Simulation summary

r2SCAN+rVV10 predicts that the reaction O-B(OEt)2* + H2O → O-B(OH)(OEt)* + EtOH (co-reactant's ligand exchange; following O-H* + B(OEt)3 → O-B(OEt)2* + EtOH; the grafted B is bonded to one O of the surface) on SiO₂(101) (α-cristobalite, 4.9 single silanols/nm²) (cell area 1.63 nm²) has a vacuum-referenced highest occupied level of the reacted slab once any volatile product has desorbed of -7.60 eV, a lowest unoccupied energy level of the product slab with respect to vacuum, without any gaseous by-product of -1.29 eV and a post-step minus pre-step surface dipole moment per cell (outward positive, any released gas excluded) of 0.03 e Å.